First-principles data

diffusion of the pair of substitutional Al and a vacancy on Ta sites in bulk WC-type TaN; DFT (PBEsol) (remark: not checked against measurements; not relaxed in its magnetic state); migration activation energy 3.39 eV
hcp cobalt, Re–vacancy pair moving on the Co sublattice, path: the lowest for long-range travel; DFT (PBEsol); migration barrier Em 1.06 eV
Ni2Al3 (space group P-3m1, #164), Ru diffusion by exchange with a vacancy, on the Ni sublattice, in a pair with one Ni vacancy; DFT (r2SCAN) (remark: not checked against measurements; the whole cell distorts, so it may depend on the cell's size; activation energies built on it missed their lab check); barrier to migration parallel to the (001) plane 2.63 eV; upper bound on the migration barrier for three-dimensional diffusion 2.81 eV; energy of the highest solute–vacancy exchange transition state above the lowest-energy solute–vacancy pair 2.59 eV
wurtzite beryllia, Li–vacancy pair moving on the Be sublattice, path: the lowest for long-range travel within one plane, charge -3; DFT (PBEsol) (remark: the pair may not be bound; not checked against measurements); migration barrier Em 1.58 eV
rhodium silicide (space group Pnma, #62), interstitial Na diffusion, cell setting with b < a < c; DFT (r2SCAN) (remark: not checked against measurements); migration energy along [010] 1.16 eV; barrier to migration parallel to the (100) plane 1.36 eV; migration energy for three-dimensional diffusion 1.44 eV; transition-state solution energy of Na, highest saddle, vs. elemental bulk Na 5.55 eV; relative energy of the true interstitial configuration, referenced to the most stable configuration with the atom on a host site 0.15 eV; diffusion barrier between interstitial sites, excluding paths that rest on a host atom's site 1.22 eV
divanadium nitride (space group P-31m, #162), interstitial Si diffusion; DFT (r2SCAN) (remark: not checked against measurements); barrier to migration parallel to the (001) plane 2.25 eV; migration energy for three-dimensional diffusion 2.75 eV; transition-state solution energy of Si, highest saddle, vs. elemental bulk Si 6.35 eV
diffusion of the pair of substitutional Cl and a vacancy on Ni sites along the (101) twin boundary in MnP-type NiSi; DFT (PBEsol) (remark: not checked against measurements; a lower path may exist); migration energy along [-101] 2.34 eV
ruthenium monosilicide (space group Pm-3m, #221), Ge diffusion by exchange with a vacancy, on the Ru sublattice, in a pair with one Ru vacancy; DFT (r2SCAN) (remark: not checked against measurements; an upper bound; activation energies built on it missed their lab check); migration energy for three-dimensional diffusion 3.04 eV; energy of the highest solute–vacancy exchange transition state above the lowest-energy solute–vacancy pair 0.68 eV